Task: estimate the r²SCAN result for an O atom (bonded to 1 In, 1 Ga and 1 Zn; to 1 In, 1 Ga and 2 Zn without the defect; 2.65 Å from the defect) at interstitial H (charge -1; as H on metal; nearest metals Zn at 1.6 Å, Ga at 2.4 Å, Ga at 2.6 Å, Zn at 3.3 Å and Zn at 3.4 Å) in InGaZnO4 quenched into the amorphous state at 270 K ps⁻¹ (remark: such values missed their lab check; a learned potential made the glass; usually not the lowest form at this charge; includes a lasting rearrangement of the glass).
Answer: ¹⁷O NMR quadrupolar coupling parameter C_Q 5.19 MHz and asymmetry ηQ of the quadrupole coupling tensor 0.40